Relaxed structures from a DFT study of the aqueous cleavage of the Ge-H bond of Ge(SiH3)3-H (a cluster model of SiGe) by HF2⁻ with NH4⁺; 3 further explicit waters, its parts already together

They can include metastable forms and fragments. Learned potentials proposed many of the starting structures.

The reactants' complex (2 F, 1 Ge, 21 H, 1 N, 3 O and 3 Si atoms, singlet), relaxed in B3LYP-D4 in a continuum of water:
31
pbc="F F F"
Si 2.51 -0.319 -2.094
Ge 1.167 -0.889 -0.2
Si -0.299 -2.696 -0.749
Si 2.539 -1.485 1.665
H 0.336 0.346 0.192
F -1.133 2.892 1.141
F -0.199 1.698 2.88
N -2.61 0.737 0.268
O -1.53 0.847 -2.371
O -1.533 -0.682 2.537
O -0.069 2.929 -1.313
H 3.343 0.878 -1.807
H 1.65 -0.023 -3.27
H 3.412 -1.449 -2.442
H 0.502 -3.882 -1.152
H -1.193 -2.327 -1.877
H -1.14 -3.071 0.418
H 3.435 -0.362 2.045
H 1.693 -1.83 2.839
H 3.378 -2.665 1.329
H -0.61 2.266 2.082
H -3.634 0.774 0.271
H 0.886 2.781 -1.245
H -2.263 0.562 -0.7
H -2.211 1.645 0.588
H -0.954 0.138 -2.694
H -0.918 1.565 -2.074
H -0.91 -1.419 2.445
H -0.973 0.1 2.736
H -0.394 2.933 -0.38
H -2.279 0.009 0.932

The products' complex (2 F, 1 Ge, 21 H, 1 N, 3 O and 3 Si atoms, singlet), relaxed in B3LYP-D4 in a continuum of water:
31
pbc="F F F"
Si -1.078 -2.973 -0.545
Ge -1.205 -0.721 -1.339
Si 0.578 0.025 -2.747
Si -2.152 0.879 0.169
H -1.508 2.709 -2.622
F 0.641 -0.575 0.26
F -2.602 -0.871 -2.589
N 1.662 1.817 0.861
O 0.199 -0.912 2.84
O 0.536 1.737 3.457
O 2.927 -1.888 -0.076
H 0.248 -3.56 -0.863
H -2.129 -3.813 -1.18
H -1.277 -3.007 0.927
H 1.661 -0.992 -2.777
H 1.138 1.301 -2.232
H 0.099 0.244 -4.138
H -3.472 1.344 -0.334
H -2.345 0.269 1.509
H -1.257 2.055 0.308
H -2.004 2.264 -2.99
H 2.687 1.833 0.864
H 1.312 0.88 0.531
H 1.316 2.557 0.242
H 1.298 1.963 1.831
H 0.33 -0.847 1.86
H -0.696 -1.265 2.95
H 0.325 0.778 3.323
H -0.323 2.181 3.509
H 2.064 -1.419 0.026
H 3.028 -1.994 -1.034
